Calculated properties

t-Hf0.5Zr0.5O2 (101) slab in vacuum (P42/nmc, 2 cation layers), planes indexed in a 3.6 × 3.6 × 5.2 Å lattice, alternating hafnium and zirconium planes, 2 F replacing oxygen at each of 4 site(s) per 45 Å² per face; r2SCAN+rVV10 (remark: not checked against measurements; the film left that phase as it relaxed, and what it became depends on the search; the phase may yet survive in DFT); half the slab's total excess 2D stress along the 7.16 Å lattice vector (tensile positive) -1.70 N/m; excess stress per surface transverse to the 7.16 Å cell edge (positive values tensile) 0.46 N/m; excess shear stress per face along the 7.16 Å cell edge (absolute value) 1.49 N/m